{"formula": "Cs₂TeS₂", "sg": "Imm2", "xc": "at 0 K, r2SCAN+rVV10", "max. clamped EO coefficient rij [pm/V]": 29.94, "maximum clamped electro-optic figure of merit n³r [pm/V]": 387.5, "clamped n³r/ε in the optimal direction (ε parallel to the applied field) [pm/V]": 36.17}
{"formula": "CsSiCl₃", "sg": "R3m", "xc": "at 0 K, r2SCAN+rVV10", "max. clamped EO coefficient rij [pm/V]": 7.10, "clamped (n³r)_max [pm/V]": 43.4, "maximum ratio of clamped n³r to the dielectric constant in the field direction [pm/V]": 5.12}
{"formula": "BaCl2", "sg": "P-62m", "xc": "at 0 K, r2SCAN+rVV10", "max. clamped EO coefficient rij [pm/V]": 0.22, "maximum clamped electro-optic figure of merit n³r [pm/V]": 1.2, "clamped n³r/ε in the optimal direction (ε parallel to the applied field) [pm/V]": 0.14}
{"formula": "LaCsP₄O₁₂", "sg": "P2₁", "xc": "at 0 K, r2SCAN", "max. clamped EO coefficient rij [pm/V]": 1.86, "maximum ratio of clamped n³r to the dielectric constant in the field direction [pm/V]": 0.94, "clamped (n³r)_max [pm/V]": 7.0}
{"formula": "K2TaNbO6", "sg": "Cm", "xc": "at 0 K, r2SCAN", "max. clamped EO coefficient rij [pm/V]": 61.82, "clamped (n³r)_max [pm/V]": 668.4, "maximum ratio of clamped n³r to the dielectric constant in the field direction [pm/V]": 10.98}
{"formula": "MgI₂O₆", "sg": "P2₁", "xc": "at 0 K, r2SCAN", "max. clamped EO coefficient rij [pm/V]": 9.40, "maximum ratio of clamped n³r to the dielectric constant in the field direction [pm/V]": 9.31, "clamped (n³r)_max [pm/V]": 57.7}
{"formula": "BaRaN₂H₂", "sg": "P4mm", "xc": "at 0 K, r2SCAN", "max. clamped EO coefficient rij [pm/V]": 13.52, "clamped (n³r)_max [pm/V]": 127.8, "maximum ratio of clamped n³r to the dielectric constant in the field direction [pm/V]": 6.22}
{"formula": "K2HgTiO4", "sg": "Amm2", "xc": "at 0 K, r2SCAN+rVV10", "max. clamped EO coefficient rij [pm/V]": 23.11, "maximum clamped electro-optic figure of merit n³r [pm/V]": 176.9, "clamped n³r/ε in the optimal direction (ε parallel to the applied field) [pm/V]": 15.03}
{"formula": "ZnCdSr₂O₄", "sg": "Cm", "xc": "at 0 K, r2SCAN", "max. clamped EO coefficient rij [pm/V]": 1.89, "clamped (n³r)_max [pm/V]": 16.7, "maximum ratio of clamped n³r to the dielectric constant in the field direction [pm/V]": 1.09}
{"formula": "Mg5TaO3N3", "sg": "C2/m", "xc": "at 0 K, the Pockels tensor", "max. clamped EO coefficient rij [pm/V]": 0.00, "maximum ratio of clamped n³r to the dielectric constant in the field direction [pm/V]": 0.00, "clamped (n³r)_max [pm/V]": 0.0}
{"formula": "K2TeS2", "sg": "Cmc21", "xc": "at 0 K, r2SCAN", "max. clamped EO coefficient rij [pm/V]": 44.02, "clamped (n³r)_max [pm/V]": 692.2, "maximum ratio of clamped n³r to the dielectric constant in the field direction [pm/V]": 63.31}
{"formula": "TiNa₂F₆", "sg": "P321", "xc": "at 0 K, r2SCAN", "max. clamped EO coefficient rij [pm/V]": 0.27, "clamped (n³r)_max [pm/V]": 0.8, "maximum ratio of clamped n³r to the dielectric constant in the field direction [pm/V]": 0.14}
{"formula": "AlBaH₅", "sg": "Pna2₁", "xc": "at 0 K, r2SCAN", "max. clamped EO coefficient rij [pm/V]": 0.73, "maximum clamped electro-optic figure of merit n³r [pm/V]": 6.7, "clamped n³r/ε in the optimal direction (ε parallel to the applied field) [pm/V]": 0.48}
{"formula": "Ti₂BiAgO₆", "sg": "Cm", "xc": "at 0 K, r2SCAN", "max. clamped EO coefficient rij [pm/V]": 34.59, "clamped (n³r)_max [pm/V]": 549.3, "maximum ratio of clamped n³r to the dielectric constant in the field direction [pm/V]": 10.36}
{"formula": "WTeO₅", "sg": "P2₁", "xc": "at 0 K, r2SCAN+rVV10", "max. clamped EO coefficient rij [pm/V]": 14.73, "maximum clamped electro-optic figure of merit n³r [pm/V]": 158.1, "clamped n³r/ε in the optimal direction (ε parallel to the applied field) [pm/V]": 9.37}
{"formula": "VO₂F", "sg": "Cc", "xc": "at 0 K, r2SCAN", "max. clamped EO coefficient rij [pm/V]": 26.11, "clamped (n³r)_max [pm/V]": 252.6, "maximum ratio of clamped n³r to the dielectric constant in the field direction [pm/V]": 24.92}
{"formula": "Nb₂NaRbO₆", "sg": "P4mm", "xc": "at 0 K, r2SCAN", "max. clamped EO coefficient rij [pm/V]": 27.94, "maximum clamped electro-optic figure of merit n³r [pm/V]": 219.1, "clamped n³r/ε in the optimal direction (ε parallel to the applied field) [pm/V]": 7.20}
{"formula": "WO₃", "sg": "P2₁/c", "xc": "at 0 K, the Pockels tensor", "max. clamped EO coefficient rij [pm/V]": 0.00, "clamped n³r/ε in the optimal direction (ε parallel to the applied field) [pm/V]": 0.00, "maximum clamped electro-optic figure of merit n³r [pm/V]": 0.00}
{"formula": "SnMgP₂", "sg": "Pmc2₁", "xc": "at 0 K, r2SCAN", "max. clamped EO coefficient rij [pm/V]": 2.32, "maximum clamped electro-optic figure of merit n³r [pm/V]": 55.0, "clamped n³r/ε in the optimal direction (ε parallel to the applied field) [pm/V]": 5.01}
{"formula": "PbBaBr₃Cl", "sg": "Pmn2₁", "xc": "at 0 K, r2SCAN", "max. clamped EO coefficient rij [pm/V]": 11.50, "maximum ratio of clamped n³r to the dielectric constant in the field direction [pm/V]": 8.14, "clamped (n³r)_max [pm/V]": 98.2}
{"formula": "MgRb₂SiO₄", "sg": "I4̄", "xc": "at 0 K, LDA", "max. clamped EO coefficient rij [pm/V]": 2.53, "maximum clamped electro-optic figure of merit n³r [pm/V]": 12.3, "maximum ratio of clamped n³r to the dielectric constant in the field direction [pm/V]": 1.24}
{"formula": "GaAgSiTe₄", "sg": "I4̄", "xc": "at 0 K, r2SCAN+rVV10", "max. clamped EO coefficient rij [pm/V]": 6.70, "maximum clamped electro-optic figure of merit n³r [pm/V]": 179.2, "clamped n³r/ε in the optimal direction (ε parallel to the applied field) [pm/V]": 16.42}
{"formula": "LiWO₃(OH)·H₂O", "sg": "P2₁", "xc": "at 0 K, r2SCAN+rVV10", "max. clamped EO coefficient rij [pm/V]": 27.64, "clamped (n³r)_max [pm/V]": 219.5, "maximum ratio of clamped n³r to the dielectric constant in the field direction [pm/V]": 13.12}
{"formula": "LaKGeSe₄", "sg": "P2₁", "xc": "at 0 K, r2SCAN+rVV10", "max. clamped EO coefficient rij [pm/V]": 3.77, "clamped (n³r)_max [pm/V]": 52.6, "maximum ratio of clamped n³r to the dielectric constant in the field direction [pm/V]": 4.04}